{"compound": "gaseous GeH(OH)3", "system": "name: trihydroxygermane", "method": "binary-encounter-Bethe (BEB) theory on Hartree-Fock orbitals with an ωB97M-V threshold", "remark": "not checked against measurements", "total electron impact ionisation cross-section at 100 eV [Å²]": 8.13, "total electron impact ionisation cross-section at 200 eV [Å²]": 6.90, "total electron impact ionisation cross-section at 500 eV [Å²]": 4.26, "total electron impact ionisation cross-section at 1000 eV [Å²]": 2.64}